First-principles data

PBEsol predicts that Cl_O in iron orthovanadate (FeVO4) in No. 119 (sublattice concentration 1/16) (remark: doubtful: the moment doesn't fit the electron count, so bands are partly filled on this k-mesh) has a net spin magnetisation per cell of 0.513 μ_B and a largest local magnetic moment (spin contribution) of 3.463 μ_B.